Calculated properties

Crystal  Space group  Case  Method  Remark  Surface energy σ [J/m2]
Ba2Mn2O5  C2, monoclinic  (011)-oriented surface  r2SCAN  may be polar  1.01
HfOs  Pm-3m, cubic  (211)-oriented surface  r2SCAN  -  3.08